DFT results

| compound | theory | remark | E_seg relative to the most stable bulk Cu site (negative = bound) [eV] |
|---|---|---|---|
| C diffusion along the Σ13 (320)[001] symmetric tilt grain boundary in fcc Cu | r2SCAN meta-GGA | this method missed its lab check | -0.70 |